Calculated properties

crystal & space group & case & functional & remark & result \\
\hline
Al2 Ge2 O7 & P$\bar{1}$, No. 2 & - & DFT (r2SCAN) & - & electronic permittivity by r2SCAN 3.53 \\
Pt5 Si3 & Fmmm, No. 69 & - & DFT (r2SCAN) & - & theoretical band gap 0.0 eV \\
Mn1 O3 V1 & Cc, No. 9 & - & r2SCAN+U & without LO-TO splitting & highest zone-center phonon 731 cm-1 \\
La4 O27 Ta4 W5 & P$\bar{3}$c1, No. 165 & - & DFT (r2SCAN) & - & bulk modulus 195 GPa \\
BiIn7Sb2Te6 & P1 & - & hybrid DFT (HSE06) & - & volume 37 Å³/atom \\
In2 N1 Zr6 & Fm$\bar{3}$m, No. 225 & (311) facet & DFT (r2SCAN) & - & surface energy 1.8 J/m2 \\
BiReO4 & Cmcm & (102) surface & DFT (r2SCAN) & - & surface energy 1.0 J/m2 \\
As4 Li2 Na3 Nb1 Ni1 Sr1 & P1, No. 1 & - & DFT (r2SCAN) & - & theoretical least direct gap 0.58 eV \\
Cu1 Li2 S2 Se2 V1 & Cmm2, No. 35 & - & hybrid DFT (HSE06) & - & theoretical least direct gap 2.16 eV \\
Fe1 O6 Pb2 Ta1 & I4mm, No. 107 & - & hybrid DFT (HSE06) & - & magnetic moment 0.0 μB/atom \\
Ca1 Cu2 Ga1 & Pnma, No. 62 & - & DFT (r2SCAN) & - & magnetic moment 0.0 μB/atom \\
As4 Hg1 Mg1 Sn2 & I$\bar{4}$, No. 82 & (121) facet & r2SCAN+rVV10 & - & surface energy 0.7 J/m2 \\
Ca4 Ge1 Se5 & I4, No. 79 & - & r2SCAN+rVV10 & - & shear modulus 34 GPa; Young's modulus 83 GPa \\
B2 Bi1 S1 Zr4 & P$\bar{6}$m2, No. 187 & spin-orbit: if heavy & Ziman's formula (on r2SCAN's electron-phonon coupling, with PBEsol's spin-orbit correction) & - & rise of the phonon-limited resistivity with temperature at 300 K in r2SCAN, with any correction for spin-orbit coupling 0.397 % per K \\
ordered CdSb$_{0.5}$As$_{1.5}$ & C2, No. 5 & (111) facet & r2SCAN+rVV10 & - & surface energy 0.6 J/m2 \\
Ca2 Pb1 S1 Se3 Sr1 & P4/mmm, No. 123 & - & DFT (r2SCAN) & - & density 4.83 g/cm³; energy above competing phases 55 meV/atom; cohesive energy 4.32 eV/atom \\
DyTaN2Se & P3m1 & - & DFT (r2SCAN) & - & density 9.59 g/cm³; energy above competing phases 132 meV/atom \\
Dy2 Ni2 Sn1 & P4/mbm, No. 127 & - & DFT (r2SCAN) & - & resistivity at 300 K 28 μΩ cm \\
Ca1 F6 Th1 & P321, No. 150 & - & r2SCAN+U & - & formation energy -4.3 eV/atom \\
Pb1 Tl1 & P6$_{3}$/mmc, No. 194 & - & DFT (r2SCAN) & - & theoretical band gap 0.0 eV \\
CrTiNbO6 & P312 & - & r2SCANh & - & formation energy -2.9 eV/atom \\
C1 N1 Zr4 & I4$_{1}$md, No. 109 & - & phonons alone in r2SCAN, at 300 K & - & mean free path of electrons at 300 K in r2SCAN, with any correction for spin-orbit coupling 4.2 nm; phonon-limited resistivity at 300 K 42.62 μΩ cm \\
N3 Si1 Ti4 & P6$_{3}$/mmc, No. 194 & - & DFT (r2SCAN) & - & phonon-limited resistivity at 300 K along the best direction in r2SCAN, with any correction for spin-orbit coupling 35.71 μΩ cm \\
Zn4Sn2SeS3Cl8 & P2/c & gap: HSE06, wavelength: 589, thickness: 500 & r2SCAN with spin-orbit coupling, by independent particles and with the shift to HSE06's gap, where absorption reaches 1 per μm & by direct transitions alone, 0.48 eV above the indirect gap & photon energy at which absorption reaches 1 per μm with spin-orbit coupling 2.78 eV \\
Al1 Cu1 Mg2 Te4 & I$\bar{4}$, No. 82 & - & r2SCAN+rVV10 & - & shear modulus 18 GPa; Young's modulus 48 GPa \\
Al2 Ir1 W2 & I4/mmm, No. 139 & (105) facet & DFT (r2SCAN) & - & work function 5.1 eV \\
Co2 Cu3 O6 Rh1 & C2/m, No. 12 & - & r2SCAN+U with the gap of HSE06, with independent particles & - & film's extinction coefficient k at 248 nm 1.04; film's refractive index n at 248 nm 3.06 \\
B4 Be4 O21 Si4 Sr3 & P2$_{1}$, No. 4 & - & G0W0 with spin-orbit coupling & - & theoretical band gap 9.1 eV \\
B3 Pd16 & C2/c, No. 15 & - & DFT (r2SCAN) & - & volume 14 Å³/atom \\
Mg1 O15 Zr7 & P$\bar{1}$, No. 2 & - & DFT (r2SCAN) & - & volume 12 Å³/atom \\
Ba1 S3 Sn1 & Pnma, No. 62 & - & DFT (r2SCAN) & - & bulk modulus 52 GPa \\
Ti4NbCN4 & P63/mmc & - & isotropic Eliashberg theory in r2SCAN & - & superconducting temperature by isotropic Eliashberg theory 6.9 K \\